- gaseous HfF4(NMe3), name: tetrafluoro(trimethylamine)hafnium: ωB97M-V//ωB97X-D3(BJ) (remark: not checked against measurements; the ion is at best metastable) vertical photodetachment energy of the anion 1.35 eV
- dimerized Si0.5Ge0.5(100)-(2×1) with all dimer atoms singly capped by hydrogen, etch step (*Ge)(*GeH)(*Si)SiH + HF(g) → (*GeH)(*Si)SiHF + *GeH (HF breaking the Si-Ge back bond), 1.22 nm² surface cell, reaction at Si breaking its 2.40 Å bond, initial-state bond distances 1.49 Å (H), 2.36 Å (Si), 2.40 Å (Ge) and 2.45 Å (Ge): RPBE//r²SCAN+rVV10 (remark: r2SCAN+rVV10 missed its lab check on barriers; one random arrangement of the alloy) reaction barrier measured from the adsorbed initial state 1.55 eV, transition state energy ETS referenced to the free reactants 1.56 eV, reverse activation barrier 1.50 eV
- TiN(111), with a full layer of O in the places of the next N, and H on one O in three, O atom (bonded to C and Hf; accepting an H bond from O; one of 4 alike) of intact adsorbed Hf(OMe)4, coverage 1.08 per nm²: RPBE ΔSCF on r²SCAN+rVV10 geometries (remark: its lab check passed, but had no case like this; an idealized termination; the hole is probably overscreened in this small cell) O 1s BE (vs. EF, one-point calibration to experiment) 532.68 eV
- AlCl3 adsorbed on fluorinated MgO(111), with 13.1 bridging F per nm², coverage 1.09 per nm², intact: rev-vdW-DF2//r²SCAN+rVV10 (remark: not checked against measurements; counts from the monomer, though the vapour can be largely dimers) Ead (negative values indicate attraction to the surface) -0.42 eV
- amorphous gallium zinc oxide with an atomic Ga:Zn ratio of 2:1, O vacancy holding one H (charge 0; as H on metal; the missing O was bonded to 3 Ga; nearest metals Ga at 1.7 Å, Ga at 1.7 Å, Ga at 2.0 Å, Ga at 3.3 Å and Zn at 3.4 Å): HSE06 (remark: not checked against measurements; a learned potential made the glass) excess energy over the mean of the next higher and next lower charge states (positive means never the ground state) 0.78 eV
- Au [Fm-3m], Re on Au's site at the intrinsic stacking fault on (111): PBEsol on r²SCAN geometries (remark: not checked against measurements; this method finds another magnetic state) segregation energy at the site closest to the fault plane (negative = bound) 0.132 eV, E_seg at the most stable site near the fault, negative for binding 0.005 eV
- ferroelectric LiTaO3 [R3c], In on Li's site: r²SCAN with HSE06 band edges (remark: a further charge may be stable) upper limit of the stable charge-state range 2 e, lower end of the stable charge-state range 0.00 e
- *SiFCH3 → *SiCH3 + *F over Ir(111): harmonic transition-state theory on r²SCAN+rVV10//rev-vdW-DF2 (remark: the same calculation in rev-vdW-DF2 missed its lab check on barriers) log₁₀ of the forward rate constant kf (s⁻¹) at 200 °C 1.5, log₁₀ of the forward rate constant kf (s⁻¹) at 300 °C 3.5, log₁₀ of the forward rate constant kf (s⁻¹) at 400 °C 4.9, 300 °C reverse rate constant per site at unit coverages, log10(k/s⁻¹) 12.3
- RuI2 adsorbed on Ru/Si-terminated CsCl-type RuSi(110): rev-vdW-DF2 (remark: this method missed its lab check) E_form (ref. Ru(s), HI(g), H2(g)) -2.19 eV
- Ir(CH3)F5 adsorbed on the Al/Ir termination of IrAl(110): optB88-vdW//rev-vdW-DF2 (remark: the same calculation in rev-vdW-DF2 missed its lab check) formation energy taking Ir(s), CH4(g), HF(g) and H2(g) as the reference states 1.33 eV
- interstitial H in amorphous InGaZnO4 of low density (4.75 g/cm³), charge +1, as a hydroxyl whose O is bonded to In at 2.23 Å, In at 2.26 Å, Zn at 2.37 Å, with the next O 2.9 Å from H: r²SCAN (remark: a learned potential made the glass; this method's wavenumbers just missed their lab check) O-H stretching frequency in the harmonic approximation 3762 cm^-1, interatomic distance of the O–H bond 0.966 Å, H Bader charge 0.57 e
- (101) surface of α-cristobalite SiO2 with 4.9 Q³ silanols/nm², band of the O-H stretch of OH bonded to Hf (the 3rd highest in wavenumber of 3 such; one mode per cell) at the reacting site before the step Hf-O-H* + SiH3(NiPr2) → Hf-O-SiH3* + HNiPr2 (earlier: HfCl4 binds at O-H and loses Cl as HCl, then H2O replaces the grafted group's Cl with OH, releasing HCl (three times)), A_cell = 1.6 nm²: rev-vdW-DF2 (remark: not checked against measurements) IR intensity per cell with the field normal to the surface 19 km/mol